First-principles data

- (Zn, Hf)-codoped w-AlN with Zn on 16.7% and Hf on 16.7% of cation sites, (0001) film, equibiaxial strain +3%, one SQS realization, cell contents Al₃₂Zn₈Hf₈N₄₈: r²SCAN+rVV10 (remark: not checked against measurements) static k value perpendicular to the c-axis at fixed strain 10.09, c-axis static dielectric constant, strain-clamped 14.82
- gaseous ReS2, name: rhenium disulfide: ωB97M-V//ωB97X-D3(BJ) GS spin multiplicity 4
- the gas-phase protolysis GeH4 + HI → GeH3I + H2: ωB97M-V//ωB97X-D3(BJ) (remark: this method missed its lab check on activation energies) ΔH‡(298 K) relative to separated reactants on the singlet surface 166.7 kJ mol⁻¹
- Si(100)(2×1)-H, one H atop each dimer atom, etch step (*Si)2(*SiH)SiH + HBr(g) → (*Si)2SiHBr + *SiH2 (HBr breaking the Si-Si dimer bond), 1.18 nm² surface cell: r²SCAN+rVV10 new silicon–bromine bond length in the product 2.24 Å, new silicon–hydrogen bond length in the product 1.48 Å
- amorphous-phase SrTiO₃, reaction Ti-O + H2O → Ti-OH + H-O of one molecule with one Ti-O bond, attack on Ti in one TiO4 unit, breaking a representative 1.87 Å bond to O with 2 Ti and 2 Sr neighbors at 89°, 91° and 136° to that bond: rev-vdW-DF2 on r²SCAN+rVV10 geometries (remark: barely checked against measurements; a learned potential made the glass; other bonds change too; probably about 0.2 eV too low, to judge by coupled cluster on molecules; the search is unsure in glasses with a metal; includes the molecule's move from another atom, where it may react more easily; leaves out any barrier to the bond's final parting; a higher saddle may lie on the way) ETS − E(lowest state of the molecule beside the bond) 0.40 eV
- amorphous In-Ga-Zn oxide (In:Ga:Zn = 3:2:1), O atom (bonded to 1 In and 2 Ga; 2.62 Å from the defect) at an O vacancy holding one H (charge +1; as H on metal; the missing O was bonded to 2 In and 2 Ga; nearest metals In at 2.0 Å, Ga at 2.3 Å, In at 2.3 Å, Ga at 2.4 Å and In at 2.9 Å): LAK on r²SCAN geometries (remark: such values missed their lab check; a learned potential made the glass) oxygen-17 quadrupolar coupling C_Q 3.62 MHz
- cyclo[CCH(O)CH₂CH₂CCHCH₂CH₂](ads) + O(ads) → cyclo[CCH(O)CH₂CH₂CCHCH₂CH](ads) + OH(ads) on Ru(0001): harmonic transition-state theory on rev-vdW-DF2 (remark: this method missed its lab check on barriers) log10 of the forward rate constant in s⁻¹ at 200 °C, per site at unit coverages 0.3, log10 of the forward rate constant in s⁻¹ at 300 °C, per site at unit coverages 2.6, log10 of the forward rate constant in s⁻¹ at 400 °C, per site at unit coverages 4.2, log10 of the backward rate constant in site⁻¹ s⁻¹ at 300 °C and unit coverages 5.4
- gas-phase dissociation HfCpMe2 → HfMe2 + Cp: ωB97M-V//ωB97X-D3(BJ) (remark: not checked against measurements; the spin-orbit correction may lower a closed shell slightly too much) bond dissociation energy D_0 4.43 eV
- HfO2 (P42/nmc), B on Hf's site: r²SCAN with HSE06 band edges (remark: the host's gap may be too narrow; the carriers probably lie mostly on the host's atoms; this method missed its lab check) ε(3+/2+) − Ev 1.24 eV, Ec − ε(3+/2+) 5.13 eV
- a-InGaZnO₄ (cooling rate 3 K/ps), O atom (bonded to 2 In and 2 Zn at 1.98 to 2.16 Å), no defects, quench #8: r²SCAN with semicore states (remark: such values missed their lab check; a learned potential made the glass) oxygen-17 quadrupolar coupling C_Q -2.56 MHz
- an O vacancy in amorphous In-Zn oxide (In:Zn = 2:1), 168-atom sample no. 3: DD-PBE0 (remark: a learned potential made the glass; not checked against measurements; corrected for the glass's own relaxation; a lower path may be missing) effective long-range hopping barrier with the deepest site as energy zero, charge +2 1.22 eV
- aqueous half-reaction [Cu(C2H8N2)2(H2O)2]²⁺ + e⁻ ⇌ [Cu(C2H8N2)2]⁺ + 2 H2O, ligand, in any protonation state: ethylenediamine: ωB97M-V/SMD//B3LYP-D4 with no outer waters and a literature proton hydration energy (remark: this method missed its lab check; the method's mean absolute error on like measurements is 0.49 V) standard electrode potential relative to the standard hydrogen electrode (SHE) -0.09 V